Simulation summary

- rutile (titanium dioxide), Li atom occupying a Ti lattice site: DFT-r2SCAN (remark: this charge state isn't settled) d_min(Li–O), q = +1 1.84 Å, off-center displacement of Li (charge state +1) 0.34 Å, d_min(Li–O), q = 0 1.84 Å, off-center displacement of Li (charge state 0) 0.32 Å
- o-hafnium oxide (space group No. 29), Li atom occupying a Hf lattice site: DD-RSH-CAM (remark: this charge state isn't settled) d_min(Li–O), q = +3 1.78 Å, off-center displacement of Li (charge state +3) 0.63 Å